First-principles data

clean W(110), band of the symmetric W-C stretch of C bonded to Mo, O and three W (mixed with the skeletal bend at C bonded to Mo, O and three W; the higher in wavenumber of 2 such; one mode per cell) at the reacting site after the step Mo(CO)6 → Mo(CO)5* + CO*, computational cell 1.1 nm² in area by DFT-PBEsol (remark: not checked against measurements; the product may have lower forms) => infrared intensity (per cell, field normal to the surface) 25 km/mol